{"formula": "Fe4Al3Si", "sg": "P4/mmm", "xc": "HSE06 hybrid DFT", "remark": "doubtful: it relaxed to a cell whose proportions differ from the given one's by over 8%", "computed electronic band gap [eV]": 0.00}
{"formula": "AuIrS2", "sg": "R-3m", "xc": "GGA-PBEsol", "remark": "without LO-TO splitting", "highest optical phonon frequency at Γ [1/cm]": 460}